Calculated properties

Compound & Space group & System & Method & Remark & Result \\
\hline
Co(CH$_2$CHCH$_2$)(ads) → Co(ads) + CH$_2$CHCH$_2$(ads) on CoSi$_2$(110) with mixed Co/Si termination & - & - & rev-vdW-DF2 & - & length of the breaking Co-C bond in the transition state 2.63 Å; imaginary frequency of the transition state (magnitude, rigid slab) 64 cm⁻¹; q$_{ads}$(TS), net Bader charge -0.35 e; ZPE difference between transition state and initial state -0.01 eV \\
SiH$_2$I$_2$ adsorbed on Si-terminated NbSi$_2$(10$\bar{1}$2) precovered with 5.2 I per nm² & - & supercell area of 1.53 nm² & RPBE//rev-vdW-DF2 & the same calculation in rev-vdW-DF2 missed its lab check on clean surfaces; the surface itself rearranges; an adsorbate has partly split; an adsorbed state may be short-lived; it may split as it lands; it binds differently on the clean surface & change in adsorption energy relative to the clean surface (positive = weaker binding) 0.78 eV \\
OH-terminated α-cristobalite SiO$_2$(101) with 4.9 OH nm⁻² as single silanols & - & reaction Ta-O-H* + SiH3(NiPr2) → Ta-O-SiH3* + HNiPr2 (next cycle's ligand exchange; following O-H* + TaCl5 → O-TaCl4* + HCl and then O-TaCl4* + H2O → O-TaCl3(OH)* + HCl and then O-TaCl3(OH)* + H2O → O-TaCl2(OH)2* + HCl and then O-TaCl2(OH)2* + H2O → O-TaCl(OH)3* + HCl and then O-TaCl(OH)3* + H2O → O-Ta(OH)4* + HCl; the grafted Ta is bonded to one O and one OH of the surface), cell area 1.63 nm² & HSE06-D3(BJ)//r²SCAN+rVV10 with a ωB97M-V cluster correction & r2SCAN+rVV10 missed its lab check on barriers; a barrierless path may exist; a higher saddle may lie on the way; the saddle covers only a later part of the step & forward energy barrier from the beginning of the minimum-energy path 0.00 eV; barrier height measured from the separated reactants -1.03 eV; overall energy barrier including desorption (largest rise from any state to a subsequent one) 0.55 eV \\
3C-GaP & - & point defect Mn$_{\mathrm{Ga}}$, charge 0, spin 2, about C3v symmetry, nucleus: Ga with 4 P at 2.36 to 2.37 Å, 3.86 Å from the atom with the most spin, mean of 3 alike & DD-PBE0 on HSE06 geometries & the isotropic part lacks core polarization & ⁶⁹Ga isotropic hyperfine coupling 20.4 MHz; b(⁶⁹Ga) (axial hf term, A∥ = a + 2b) 0.83 MHz \\
gas-phase dissociation Y(iPr)Cl2 → Y(iPr)Cl + Cl & - & - & CCSD(T)//ωB97X-D3(BJ) & not checked against measurements & ΔE$_{diss}$(0 K) 5.39 eV \\
clean Mo(110) surface & - & band of the antisymmetric deformation of CH3 bonded to C (2 modes per cell) at the reacting site after the step EtSH → SEt* + H* (EtSH dissociates at a bond to H), 1.1 nm² surface cell & rev-vdW-DF2 & not checked against measurements; the product may have lower forms & infrared intensity per cell for polarization perpendicular to the surface 3.3 km/mol \\
ZnO & P6$_3$mc & substitutional Sn on the Zn site at a pure-edge threading dislocation (b = a), Burgers vector 1/3⟨11-20⟩, line along [0001], glide plane (1-100), core structure: 8 ring, one defect per 10.4 Å of line & DFT-r2SCAN & this method missed its lab check in Si & defect–dislocation binding energy for q = +2, positive for attraction 1.10 eV \\
amorphous ternary oxide containing gallium and zinc in a mole ratio of 5 to 1 & - & O atom (of a hydroxyl; neighbours Ga at 1.82 Å (which has 4 O), Ga at 1.97 Å (6 O); H at 0.979 Å; 0.98 Å from the defect) at interstitial H (charge +1; as a hydroxyl; nearest metals Ga at 2.3 Å, Ga at 2.4 Å, Ga at 2.5 Å, Ga at 2.5 Å and Ga at 3.1 Å), broadening = 1 eV, energy calibrated to expt. ZnO peak & r²SCAN with a full core hole & not checked against measurements; a learned potential made the glass & O K-edge XAS peak cross-section (1st of 3 peaks) 1.43 Mb; cross section at the 2nd of 3 maxima in the O K-edge NEXAFS 0.68 Mb; O K-edge NEXAFS cross section at the 3rd of 3 maxima 0.51 Mb \\
rhombohedral YOF & R-3m & Se on O's site & DFT-HSE06 & a further charge may be stable; a charge may not be stable; the carriers may be the host's own & q$_{min}$ (lowest stable charge state) -4 e \\
amorphous ternary oxide containing indium and zinc in a mole ratio of 1 to 2 & - & O atom (bonded to 2 In and 2 Zn; 2.66 Å from the defect) at interstitial H (charge -1; as a hydroxyl; nearest metals Zn at 2.2 Å, Zn at 2.5 Å, Zn at 2.6 Å, In at 2.8 Å and In at 2.9 Å) & HSE06 on r²SCAN geometries & such values missed their lab check; a learned potential made the glass; it may ionize in a larger cell; metals trap two of the electrons, and in HSE06 such forms are almost never as stable as charge +1; the sign means little, as η is near 1 & ¹⁷O QCC (C_Q) -3.01 MHz \\
Ga dangling bond (backed by three N) after Cl addition, near the interface of SiO$_2$ on the polar faces of GaN & - & at a depth of 0.6 Å in GaN, measured from interface 1 between its Ga face (0001) and SiO$_2$ & HISS & one site in one model; a lower structure may be missing; the passivant doesn't stay bonded at the defect; the defect moves or rebonds away from this site; the same calculation in HSE06 missed its lab check & energy of the 0/-1 transition level relative to the valence-band edge of GaN 4.05 eV \\
an antiparallel bilayer of MgBr2 on SnSe2 in AbC AcB stacking & - & sites lettered from the bottom, anions in capitals, strained to a common lattice & rev-vdW-DF2 with spin-orbit coupling & not checked against measurements & VBM at Γ relative to the vacuum level above -5.940 eV; layer 1 character of the valence-band maximum (bottom layer = 1) 100 %; layer 2 character of the valence-band maximum (bottom layer = 1) 0.00 %; CBM energy at the M point referenced to the top-surface vacuum level -5.277 eV; wavefunction weight on layer 1 from the bottom at the conduction band edge E$_c$ 98 %; wavefunction weight on layer 2 from the bottom at the conduction band edge E$_c$ 2 % \\